Computed values

compound & system & functional & remark & result \\
\hline
aqueous reaction Si(NH$_2$)$_2$(OH)-NHSiH$_3$ + HF$_2$⁻ (Si–N scission, SiN_x cluster model) & 2 extra explicit H2O, [etchant] = 1 M, associative pathway & ωB97M-V/C-PCM//B3LYP-D4 & this method missed its lab check; the change with temperature is unreliable; probably overstates the barrier, as another protonated group would leave first; ωB97M-V's Si-N barriers are far below those from measured etch rates & log10 of the per-bond transition state theory rate in s⁻¹ at 80 °C in 1 M etchant 2.9 \\
the aqueous cleavage of the Ge-F bond of Ge(OH)3-F by HF with H3O⁺ & 3 further explicit waters, etchant at 1 mol/L, its parts already together, associative path & r2SCAN-D4/SMD//B3LYP-D4 & this method missed its lab check; the change with temperature is unreliable & log10 k (Eyring, per bond, k in s⁻¹, 80 °C, 1 M preassociated etchant) 6.5 \\
aqueous HF$_2$⁻ etching of the Si-O bond of Si(CH$_3$)$_2$-O in the ring cluster Si(CH$_3$)$_2$O(SiH$_2$O)$_2$ (model of a low-k organosilicate dielectric) & 3 extra explicit H2O, [etchant] = 1 M, associative pathway & PBE0-D3(BJ)/SMD//B3LYP-D4 & this method missed its lab check; the change with temperature is unreliable & log10 of the per-bond transition state theory rate in s⁻¹ at 80 °C in 1 M etchant -2.6 \\
aqueous reaction Si(NH$_2$)$_2$F-NHSiH$_3$ + OH⁻ (Si–N scission, SiN_x cluster model) & 6 extra explicit H2O, [etchant] = 1 M, associative pathway & ωB97M-V/C-PCM//B3LYP-D4 & this method missed its lab check; the change with temperature is unreliable; ωB97M-V's Si-N barriers are far below those from measured etch rates & log10 of the per-bond transition state theory rate in s⁻¹ at 80 °C in 1 M etchant 4.3 \\
aqueous cleavage of the Sn-O bond of Sn(CH3)2(OH)-OSn(OH)2CH3 (a cluster model of a tin-oxo resist) by acid hydrolysis with H3O⁺ & hydrolysis in 1 M etchant with 3 extra explicit solvent waters & PBE0-D3(BJ)/SMD//B3LYP-D4 & this method missed its lab check; the change with temperature is unreliable; rough, as its top isn't a saddle; the metal has fewer neighbors than in many solids, so may react far more easily than its film; the metal may hold too few waters; ωB97M-V's barriers on metals are below measured ones; forms with a further bridge, which can be much lower, were left out & log10 of the per-bond transition state theory rate in s⁻¹ at 80 °C in 1 M etchant 7.7; log10 of the per-bond transition state theory rate in s⁻¹ at 160 °C in 1 M etchant 8.8 \\
HF$_2$⁻ attack on a SiF$_3$-Ge(SiH$_3$)$_3$ cluster representing SiGe with Si–Ge bond rupture in aqueous medium & 3 extra explicit H2O, [etchant] = 1 M, associative pathway & ωB97M-V/C-PCM//B3LYP-D4 & this method missed its lab check; the change with temperature is unreliable; the vibrations don't confirm a saddle; ωB97M-V's barriers for Ge and SiGe are far above those from measured etch rates & log10 of the per-bond transition state theory rate in s⁻¹ at 80 °C in 1 M etchant 7.3 \\
the aqueous cleavage of the Si-O bond of Si(CH3)(OH)2-OSi(OH)3 (a cluster model of a low-k organosilicate) by H2F3⁻ & 3 further explicit waters, etchant at 1 mol/L, associative path & r2SCAN-D4/SMD//B3LYP-D4 & this method missed its lab check; the change with temperature is unreliable & log10 of the per-bond transition state theory rate in s⁻¹ at 80 °C in 1 M etchant 3.6 \\
Si–O bond cleavage in Si(OH)$_3$-OSi(OSiH$_3$)$_3$ (a cluster model of SiO$_2$) by H$_3$PO$_4$ in aqueous solution & 3 extra explicit H2O, [etchant] = 1 M, associative pathway & ωB97M-V/C-PCM//B3LYP-D4 & this method missed its lab check; the change with temperature is unreliable & log10 of the per-bond transition state theory rate in s⁻¹ at 80 °C in 1 M etchant 1.8; log10 of the per-bond transition state theory rate in s⁻¹ at 160 °C in 1 M etchant 1.6 \\